{"compound": "AlScSi", "space_group": "I4/mmm, No. 139", "method": "r²SCAN", "crystallographic density D_x [g cm⁻³]": 3.22, "energy above the lowest-energy combination of other phases [meV atom⁻¹]": 29, "atomisation energy per atom [eV/atom]": 4.69, "N(E_F) [per eV per atom]": 0.41}